First-principles data

moly disilicide (MoSi2) (I4/mmm, #139), Ga_Si by DFT (r2SCAN) → QTAIM atomic charge q(Ga) 0.13 e, Ga site moment, m(Ga) 0 Bohr magnetons, relaxation volume ΔV_rel 2.4 Å³, nearest Ga–Si separation 2.59 Å, nearest Ga–Mo separation 2.64 Å
bare (010)-oriented β-Ga2O3 surface, surface Ga atom (bonded to 3 O, and to O of the adsorbate; 0.2 Å below the adsorbate-free surface's top heavy atom) beside intact adsorbed MeOH, coverage 0.73 per nm² by r2SCAN on r2SCAN+rVV10 geometries (remark: the surface is metastable, as it has a lower form) → Ga Bader charge (ground state) 1.88 e, Ga Bader charge (core-hole state, incl. hole charge) 2.28 e
gallium mononitride (GaN), Mg_Ga-Sc_Ga, charge -1 by DFT (r2SCAN) → mean Bader charge per atom for 2 Ga atoms lying 4.0 Å from the defect center 1.60 e, mean Bader charge per atom for 2 Ga atoms lying 4.2 Å from the defect center 1.61 e, N Bader charge (one atom, 4.6 Å from the defect center) -1.63 e, mean Bader charge per atom for 2 Ga atoms lying 4.6 Å from the defect center 1.61 e
amorphous Zn2SiO4 with one added Ga atom, charge +3, mean over cells by DFT (r2SCAN) (remark: a learned potential made the glass) → Bader charge of Ga at the transition state of migration 1.99 e, net spin moment at the transition state of migration 0.0 Bohr magnetons, d_min(Ga–X), X = any atom, migration saddle point 1.78 Å, strain energy of the glass at the transition state of migration 6.89 eV
gallium monophosphide (GaP), Li_Ga, charge -2, atom: Ga with 4 P at 2.31 to 2.38 Å, 3.8 Å from the defect by DFT (r2SCAN) → net Bader charge on Ga in the ground state 0.79 e, change in Ga Bader charge relative to the perfect crystal -0.01 e
gallium(III) antimonide (GaSb), V_Sb-H_i, charge 0, atom: Ga with 1 H at 1.57 Å and 3 Sb at 2.64 to 2.66 Å, 1.6 Å from the defect by DFT (r2SCAN) → net Bader charge on Ga in the ground state 0.48 e, change in Ga Bader charge relative to the perfect crystal 0.17 e
ScAl (Pm-3m), Ga on Al's site by DFT (r2SCAN) → QTAIM atomic charge q(Ga) -1.52 e, Ga site moment, m(Ga) 0 Bohr magnetons, relaxation volume ΔV_rel -1.0 Å³, nearest Ga–Sc separation 2.89 Å, nearest Ga–Al separation 3.40 Å
monoclinic zirconium(IV) oxide (P2_1/c, #14), Ga_Zr-V_O, charge -3, on the O site with 3 Zr at 2.05 to 2.16 Å, atom: Ga with 2 O at 1.89 to 2.46 Å and 1 Zr at 2.75 Å, part of the defect by DFT (r2SCAN) → net Bader charge on Ga in the ground state 0.35 e